crystal; case; functional; remark; result
free-standing (112) slab of tetragonal (P42/nmc) HfO2 with 16 cation layers; symmetry-restricted bare slab, Miller indices for a 3.6 × 3.6 × 5.2 Å cell; r2SCAN+rVV10; "not checked against measurements; keeps its phase only while its symmetry is held"; "bond length averaged over cation layer 1 as counted from each of the two surfaces 2.077 Å; bond length averaged over cation layer 2 as counted from each of the two surfaces 2.125 Å; bond length averaged over cation layer 3 as counted from each of the two surfaces 2.119 Å; bond length averaged over cation layer 4 as counted from each of the two surfaces 2.150 Å; bond length averaged over cation layer 5 as counted from each of the two surfaces 2.147 Å; bond length averaged over cation layer 6 as counted from each of the two surfaces 2.135 Å"
clean Si(001)-2x1 with its in-plane lattice constant changed by +3.0%; reaction SiH4(g) → SiH3* + H* (dissociative adsorption) at the two atoms of one dimer (bare Si and bare Si), 2.51 nm² supercell; HSE06-D3(BJ)//r2SCAN+rVV10; r2SCAN+rVV10 missed its lab check on barriers; "Ea from the adsorbed state 0.17 eV; ETS − E(separated reactants) -0.29 eV; activation energy of the reverse reaction 2.08 eV"
4H-SiC(000-1) with bilayer-height steps and H termination away from the reaction site; reaction H2O(g) → OH* + H* (dissociative adsorption) at two neighbouring atoms of a step's edge (bare Si and bare Si), 2.62 nm² supercell; r2SCAN+rVV10; "a structure isn't fully relaxed; its electronic state is in doubt"; zero-point correction to ΔE_rxn, from the separated reactants to the product 0.07 eV
a-InGaZnO (In:Ga:Zn = 2:1:2); O atom (of those within 4 Å) whose 1s level changes most at an O vacancy (charge +2); LAK with a full core hole on r2SCAN geometries; "such values missed their lab check; a learned potential made the glass; some sites include a lasting rearrangement of the glass"; "first-moment (centroid) shift ΔE of the O K-edge absorption versus the same atom in the defect-free host, mean for 16 sites -0.07 eV; ΔE_centroid (O K-edge XAS, same atom with defect minus without, min over 16 sites) -0.67 eV; first-moment (centroid) shift ΔE of the O K-edge absorption versus the same atom in the defect-free host, highest of 16 sites 0.27 eV; variability (1 SD) of the shift in the intensity-weighted mean energy of the O K-edge absorption across 16 sites 0.24 eV"